First-principles data

r2SCAN+D3(BJ) gives ordered In₇.₅Ga₄.₅Te₆Se₅As (space group Cm) (long dopant–dopant distance) a shortest As···As pair distance d_min of 8.553 Å. PBEsol gives the (100) surface of Ir3Zn (space group I4/mmm) (7.6 Å film) a surface energy of 2.77 J/m2. LDA predicts that an intermetallic La₂YNi(110) slab (space group Pnma) (t_film = 8.6 Å) (remark: doubtful: it includes the strain energy of another functional's geometry) has a surface energy of 1.06 J/m2. r2SCAN predicts that an intermetallic Co₂Cu₅(100) slab (space group Immm) (t_film = 6.1 Å) has a work function φ of 4.36 eV. r2SCAN-L predicts that aluminum incorporated on the gallium sublattice (5-fold site) in intermetallic Ca₂Ir₄ZnGa₃ (space group P4̄m2) (16.7% Al substitution) has an average DOS within approximately ±0.4 eV of the Fermi level of 0.364 states/eV per atom. r2SCAN predicts that a neutral Mo-on-Ge antisite (next to 2 Ge, 1 Mo and 5 Pd) in MoPd2Ge3 (space group Pmc21) (24-atom cell) has an average DOS within approximately ±0.4 eV of the Fermi level of 0.353 states/eV per atom. PBEsol gives Co₄Mn₂Ni₈PdPt (space group I4̄2m) an average DOS within approximately ±0.4 eV of the Fermi level of 1.425 states/eV per atom, a spin polarization ratio near the Fermi energy of -26.84 %, a max. atomic spin moment ms of 2.911 μB and a ΔE_mix vs. P4̄m2 MnCo₂PdNi₄ and P4̄m2 MnCo₂PtNi₄ of -1.692 meV per atom. r2SCAN+D3(BJ) predicts that CdI₂ (cadmium iodide) (space group R3̄m) has a CBM effective mass of 0.60 m_e. r2SCAN+rVV10 gives Cr substituting for Ta in 1T-TaS2 (space group P-3m1) (1 in 9) a substitution energy E_sub of 0.66 eV. r2SCAN+SOC predicts that a (100) slab of BaGa₂Si₂ (barium gallium silicide) (space group Cmcm) (t_film = 8.5 Å) has an average DOS within approximately ±0.2 eV of the Fermi level of 0.203 states/eV per atom. PBEsol predicts that HfFe₅B₂ (hafnium iron boride) (space group Immm) has an average DOS within approximately ±0.4 eV of the Fermi level of 0.702 states/eV per atom, a spin polarization ratio near the Fermi energy of -22.76 % and a max. atomic spin moment ms of 1.862 μB. r2SCAN predicts that a beta-Ni₂O₇P₂(110) slab (t_film = 9.9 Å) (remark: not the ground state) has a computed bandgap energy of 1.99 eV. PBEsol+D3(BJ) predicts that an isolated sheet of CdFO₂Sb (space group P2₁/m) (1L) has a conduction band minimum below the vacuum level of 3.77 eV. HSE06 gives cadmium incorporated on the gallium sublattice in ordered Ga₀.₂₅Al₀.₇₅As₀.₅Sb₀.₅ (space group P3m1) (1 out of 4) (remark: doubtful: it includes the strain energy of another functional's geometry) a substitution energy E_sub of 0.81 eV. HSE06 gives intermetallic Ba₄Sr₃Ca₂ (space group C2/m) (remark: doubtful: it includes the strain energy of another functional's geometry) a ΔEf of 0.03 eV atom⁻¹. PET-OMat-S (machine-learned potential) predicts that intermetallic Fe₆Pt₅Ni (space group Immm) has a G_VRH of 84.69 GPa, a modulus of elasticity (Hill average) of 220.0 GPa, a Poisson's ratio (Hill) of 0.299, a polycrystalline P-wave velocity of 4.596 km s⁻¹, a polycrystalline shear wave velocity of 2.462 km s⁻¹ and a Debye temperature (elastic) of 343.3 K. PBEsol predicts that a (001) slab of Hf₄AuS₈ (hafnium gold sulfide) (space group F4̄3m) (t_film = 5.2 Å) has a work function φ of 4.07 eV. r2SCAN gives a (112̄0) slab of RhAl₃S₆ (rhodium aluminum sulfide) (space group R3̄) (t_film = 9.0 Å) a surface energy of 0.71 J/m2. r2SCAN gives Pb substituting for In (site 2 of 2) in Y2ScIn3Se6 (space group C2/m) (1 in 12) a substitution energy E_sub of 0.98 eV. HSE06 gives ordered Rb₂KAs₀.₂₅P₀.₇₅ (space group Imm2) a mean atomic volume of 39.3 A^3/atom. LDA predicts that an intermetallic SrPtIn(101̄0) slab (space group P6̄2m) (t_film = 13.1 Å) (remark: doubtful) has an average DOS within approximately ±0.2 eV of the Fermi level of 0.540 states/eV per atom. HSE06 gives an intermetallic NbAuAl(100) slab (space group I4mm) (t_film = 8.9 Å) a computed bandgap energy of 0.00 eV. rVV10 gives a neutral Nb-on-W antisite (next to 3 S and 3 Te) in Nb2W2STe7 (space group P3m1) (36-atom cell, from the pure elements) a ΔEf of -1.63 eV. r2SCAN predicts that the (10-10) surface of YCuZn (space group P-62m) (18.3 Å film) has an average distance from each atom to its closest neighbor of 2.684 Å, a separation of the film's two opposite outermost atomic planes of 17.08 Å and a shortest interatomic contact of 2.557 Å.